Computed values

crystal & space group & case & theory & computed direct band gap [eV] \\
\hline
γ-CsPbI$_3$ & Pnma, no. 62 & at the r2SCAN+rVV10 geometry & DD-r2SCANH with spin-orbit coupling & 1.77 \\